Task: estimate the DFT (r2SCAN) result for GaCa$_2$SrO (P4/mmm).
Answer: unscreened plasma energy of the conduction electrons 3.27 eV, minimum unscreened plasma energy over polarizations 1.97 eV, lowest plasmon energy 8.21 eV, solar absorptance of an opaque sample 60 %, visible light transmission (VLT) through a 10 nm film 41 % and width of the hyperbolic frequency range 0.62 eV

Task: estimate the DFT (r2SCAN) result for Ca6Ag2In (Immm).
Answer: average net Bader charge per Ca atom 1.18 e, average net Bader charge per Ag atom -2.21 e and average net Bader charge per In atom -2.64 e